r²SCAN+U run on F3K2MnO4S (space group Pbcn) finished: electron density of states mass = 19 m_e, effective density of conduction states at 300 K = 2.1e+21 per cm³, distance to the next conduction band of its spin = 0.00 eV, hole mass = 6.8 m_e, hole density of states mass = 12 m_e, effective density of valence states at 300 K = 1e+21 per cm³
r²SCAN+rVV10 run on C8H7ClO3 (space group P21) finished: electron density of states mass = 11 m_e, effective density of conduction states at 300 K = 9.1e+20 per cm³, distance to the next conduction band = 0.00 eV, hole mass = 8.5 m_e, hole density of states mass = 8.8 m_e, effective density of valence states at 300 K = 6.6e+20 per cm³
r²SCAN+rVV10 run on AlMgSe4Y (space group Imma) finished: electron density of states mass = 0.26 m_e, effective density of conduction states at 300 K = 3.3e+18 per cm³, distance to the next conduction band = 1.33 eV, hole mass = 0.94 m_e, hole density of states mass = 1.6 m_e, effective density of valence states at 300 K = 5e+19 per cm³
r²SCAN run on F6IrRb (space group P-1) finished: electron density of states mass = 25 m_e, effective density of conduction states at 300 K = 3.1e+21 per cm³, distance to the next conduction band of its spin = 0.00 eV, hole density of states mass = 28 m_e, effective density of valence states at 300 K = 3.8e+21 per cm³, distance to the next valence band of its spin = 0.49 eV
r²SCAN run on Al8BeMg3O16 (space group P63mc) finished: electron density of states mass = 0.41 m_e, effective density of conduction states at 300 K = 6.5e+18 per cm³, distance to the next conduction band = 0.38 eV, hole mass = 6.3 m_e, hole density of states mass = 11 m_e, effective density of valence states at 300 K = 9.7e+20 per cm³
r²SCAN+U run on LiCrGe2O6 (space group C2/c) finished: electron density of states mass = 2.4 m_e, effective density of conduction states at 300 K = 9.1e+19 per cm³, distance to the next conduction band of its spin = 0.00 eV, distance to the conduction bottom of the other spin = 0.42 eV, hole mass = 7.7 m_e, hole density of states mass = 6.8 m_e
r²SCAN+rVV10 run on C12H20Cl8N2Ni3O2 (space group P-1) finished: electron density of states mass = 10 m_e, effective density of conduction states at 300 K = 8.4e+20 per cm³, distance to the next conduction band of its spin = 0.11 eV, hole mass = 44 m_e, hole density of states mass = 12 m_e, effective density of valence states at 300 K = 1.1e+21 per cm³
r²SCAN run on GaInLi2S4 (space group I-4) finished: electron density of states mass = 0.36 m_e, effective density of conduction states at 300 K = 5.4e+18 per cm³, distance to the next conduction band = 0.89 eV, hole mass = 1.2 m_e, hole density of states mass = 1.5 m_e, effective density of valence states at 300 K = 4.5e+19 per cm³